{"formula": "Mo2Zn3Ga", "sg": "P63/mmc", "case": "(11-20) surface", "xc": "r²SCAN", "surface energy σ [J/m2]": 1.75}
{"formula": "Sr2CaTi3Pd6Sb6", "sg": "Fdd2, No. 43", "xc": "r²SCAN", "bulk modulus K [GPa]": 87}